First-principles data

formula & system & method & remark & result \\
\hline
bare bixbyite In2O3(111) & C atom (bonded to 3 H and Si; C-Si 1.88 Å) of intact adsorbed SiMe2(NMe2)2, coverage 0.56 per nm² & r2SCAN+rVV10 & - & C–H bond length 1.09 Å; height relative to the topmost heavy atom of the surface before adsorption 3.7 Å \\
hydroxylated ($\bar{1}$11) facet of m-HfO$_{2}$ bearing 2.3 terminal and 2.3 bridging OH groups plus 2.3 adsorbed H$_{2}$O per nm² & C atom (bonded to 3 H and C; C-C 1.48 Å) of intact adsorbed acetylacetone (enol), coverage = 0.76/nm2 & r2SCAN+rVV10 & at best metastable, as a reacted form is lower & C–H bond length 1.09 Å; height relative to the topmost heavy atom of the surface before adsorption 3.6 Å \\
amorphous SiO$_{2}$ with a surface OH density of 4.1 nm⁻² & C atom (in C2H7O2Si; bonded to 3 H and O) of the adsorbed product of the step O-SiMe(OMe)2* + H2O → O-SiMe(OH)(OMe)* + MeOH (earlier: SiMe(OMe)3 binds at O-H and loses OMe as MeOH), coverage = 0.69/nm2 & r2SCAN+rVV10 & one small patch, and a learned potential made the glass; the surface is metastable, as it has a lower form; the product may have lower forms & C–H bond length 1.09 Å; C–O bond length 1.43 Å; height relative to the topmost heavy atom of the surface before adsorption -0.4 Å \\
(1$\bar{1}$02) face of alpha-phase Al$_{2}$O$_{3}$, hydroxylated to 4.1 terminally bound and 4.1 bridge-bonded OH per nm² & C atom (in CH3; bonded to 3 H, and to Al of the surface) of reacted AlMe3 (split into C2H6Al (on Al and O) and CH3 (on Al)), coverage = 0.82/nm2 & r2SCAN+rVV10 & other products may be lower & C–H bond length 1.09 Å; length of the C-Al bond to the substrate 1.99 Å; height relative to the topmost heavy atom of the surface before adsorption 0.5 Å \\
pristine molybdenum (110) substrate & C atom (bonded to H and 2 C, and to Mo of the surface; C-C 1.43 to 1.45 Å, C-surface Mo 2.20 Å; one of 2 alike) of intact adsorbed SiPh(OMe)3, coverage = 0.65/nm2 & r2SCAN+rVV10 & - & C–H bond length 1.08 Å; height relative to the topmost heavy atom of the surface before adsorption 2.3 Å \\
beta-Ga$_{2}$O$_{3}$ (010) (clean surface) & C atom (bonded to 3 H and Si; one of 3 alike) of intact adsorbed SiMe3Cl, coverage = 0.73/nm2 & r2SCAN+rVV10 & the surface is metastable, as it has a lower form; at best metastable, as a reacted form is lower & C–H bond length 1.09 Å; C–Si bond length 1.85 Å; height relative to the topmost heavy atom of the surface before adsorption 4.7 Å \\
hydroxylated anatase TiO$_{2}$ (001) facet with 4.7 singly coordinated OH groups per nm² & C atom (in C12H21O2Ti; bonded to 3 H and C; one of 5 alike) of the adsorbed product of the step O-H* + Ti(C5Me5)(OMe)3 → O-Ti(C5Me5)(OMe)2* + MeOH, coverage = 0.78/nm2 & r2SCAN+rVV10 & the real surface's full reconstruction is left out; the product may have lower forms & C–H bond length 1.09 Å; length of the C–C bond 1.49 Å; height relative to the topmost heavy atom of the surface before adsorption 4.2 Å \\
pristine copper (111) substrate & C atom (bonded to H, O and 2 C; C-O 1.44 Å, C-C 1.51 Å; one of 3 alike) of intact adsorbed Ti(OiPr)4, coverage = 0.67/nm2 & r2SCAN+rVV10 & - & C–H bond length 1.11 Å; height relative to the topmost heavy atom of the surface before adsorption 2.9 Å \\